First-principles data

crystal, space group, theory, E_f [eV/atom]
tetragonal Pd4Pt4Bi, I4/mmm, r2SCAN+rVV10, -0.11
rhombohedral Ni4Ga2Ge5, R-3m, r²SCAN, -0.20